r2SCAN+rVV10 run on loellingite FeAs2(101) on top of cubic InP(100) finished: shortest distance across = 2.24 Å, interface dipole = -0.770 eV
r2SCAN+rVV10 run on body-centered tetragonal In(101) on top of cubic LaPt2(111) finished: shortest distance across = 2.79 Å, contact potential = 0.0338 eV